At the optB88-vdW level, Au2ZnSnSeTe3 [Cm] (remark: doubtful: it includes the strain energy of another functional's geometry) shows a ΔH_f of -0.1 eV atom⁻¹.
At the MS0 level, GaAlIn2Te3Se [Cm, monoclinic] (remark: doubtful: it includes the strain energy of another functional's geometry) shows a ΔH_f of -0.4 eV atom⁻¹.
At the DFT-r2SCAN level, ScLiK2Br6 [I4/m, tetragonal] shows a ΔH_f of -2.1 eV atom⁻¹.
According to DFT-HSE06, GaRh2Co4Mo [P4/mmm, tetragonal] (remark: doubtful: the reference from which the result counts may be unsound) has a ΔH_f of 0.2 eV atom⁻¹.
According to DFT-HSE06, Mo3Ge [P4/mmm] has a ΔH_f of 0.1 eV atom⁻¹. When Mo3Ge (Pm-3n) is measured, the formation enthalpy is -21 kJ/mol, or -0.0544 eV/atom.
According to DFT-HSE06, Al2ZnGeN4 [I-42m, tetragonal] has a ΔH_f of -0.9 eV atom⁻¹.
According to r2SCAN-L, Pb3S2BrCl [Cm] (remark: doubtful: it includes the strain energy of another functional's geometry) has a ΔH_f of -0.9 eV atom⁻¹.
According to DFT-HSE06, La3Y3Bi3Te2Se [Cm] has a ΔH_f of -1.5 eV atom⁻¹.
According to DFT-HSE06, CrTi4 [I4/m, tetragonal] has a ΔH_f of 0.2 eV atom⁻¹.
According to rSCAN, ordered Ge0.625Si0.375 [P-4m2, tetragonal] (remark: doubtful: it includes the strain energy of another functional's geometry) has a ΔH_f of 0.0 eV atom⁻¹.
According to DFT-PBEsol, In3Al2AsN2P2 [Cm] has a ΔH_f of -0.3 eV atom⁻¹.
At the DFT-HSE06 level, GaNb2P [R-3m, rhombohedral] shows a ΔH_f of -0.5 eV atom⁻¹.
According to DFT-HSE06, lanthanum scandium oxide [P-6m2, hexagonal] has a ΔH_f of -3.4 eV atom⁻¹.
According to DFT-HSE06, RhLiSe2 [R-3m, rhombohedral] has a ΔH_f of -0.9 eV atom⁻¹.
At the r2SCAN+rVV10 level, MgSiO3 [P21/m] shows a ΔH_f of -3.1 eV atom⁻¹. In experiments on MgSiO3 (Pbca), the formation enthalpy is -1546 kJ/mol (298 K).
According to DFT-PBEsol, Ti2Sn2O7 [C2/m] has a ΔH_f of -2.2 eV atom⁻¹.
According to MACE-MPA-0 (machine-learned potential), Ag2Pt3PdS6 [C2/m, monoclinic] has a ΔH_f of -0.3 eV atom⁻¹.
At the MACE-MPA-0 (machine-learned potential) level, ordered Ga0.75Al0.25N [Pm, monoclinic] shows a ΔH_f of -0.8 eV atom⁻¹.
According to r2SCAN+rVV10, CoRuZrSc [F-43m, cubic] (remark: doubtful: a missing or small moment may come from starting with too little spin, or none) has a ΔH_f of -0.5 eV atom⁻¹.
At the vdW-DF-cx level, Co3La2Ge [R-3m, rhombohedral] (remark: doubtful: it includes the strain energy of another functional's geometry) shows a ΔH_f of -0.3 eV atom⁻¹.
According to DFT-PBEsol, Zn4MnZr [F-43m, cubic] has a ΔH_f of -0.1 eV atom⁻¹.
According to DFT-r2SCAN, CuNiSr2P2 [P-6m2, hexagonal] has a ΔH_f of -1.0 eV atom⁻¹.
According to r2SCAN+rVV10, CsAgCdO2 [C2/m] has a ΔH_f of -0.9 eV atom⁻¹.
According to DFT-r2SCAN, sodium orthotantalate [C2/m, monoclinic] has a ΔH_f of -2.4 eV atom⁻¹.
At the SCAN level, ordered Zr0.5Ti0.5S2 [Imma, orthorhombic] (remark: doubtful: it includes the strain energy of another functional's geometry) shows a ΔH_f of -1.7 eV atom⁻¹.
According to PET-MAD-S 1.6 (machine-learned potential), ordered NbW0.5Mo0.5 [Fm-3m, cubic] has a ΔH_f of 0.0 eV atom⁻¹.
According to BLYP, Mg7S3Te4 [Imm2, orthorhombic] (remark: doubtful: it includes the strain energy of another functional's geometry) has a ΔH_f of -1.3 eV atom⁻¹.
At the DFT-r2SCAN level, Pb2Ba2SbSe2Br [I4/mmm, tetragonal] shows a ΔH_f of -1.3 eV atom⁻¹.
At the DFT (LDA) level, Mo4Rh3Pt [Fmm2] (remark: doubtful: it includes the strain energy of another functional's geometry) shows a ΔH_f of -0.3 eV atom⁻¹.
According to DFT-HSE06, W2Mo2Te5Se3 [Pm] (remark: doubtful: it includes the strain energy of another functional's geometry) has a ΔH_f of -0.3 eV atom⁻¹.
According to DFT (LDA), IrSr2H5 [I4mm, tetragonal] has a ΔH_f of -0.9 eV atom⁻¹.
At the optB88-vdW level, Li2SnPbSe3 [Cm] shows a ΔH_f of -0.8 eV atom⁻¹.